MgCd2S2Se (I-4m2, no. 119) (+1.6% (001) biaxial strain) was studied in r2SCAN (remark: without LO-TO splitting), where its highest zone-center phonon frequency equals 335 cm⁻¹.
Within PET-OMAD-S+D3(BJ) (machine-learned potential), CdMg3ZnS2Te3 (Cm, no. 8) is found to have a transverse speed of sound in a polycrystal of 1.870 km/s and an elastic Debye temperature of 209.4 K.
SrAgZn2In (Imm2, no. 44) was studied in MACE-MPA-0 (machine-learned potential), where its bulk modulus equals 42 GPa.
InSbS4 (P2/m) (-0.5% uniaxial strain along [010]) was studied in r²SCAN+D3(BJ), where its energy relative to the unstrained cell equals 0.210 meV/atom and its uniaxial stress, positive in tension equals -0.589 GPa.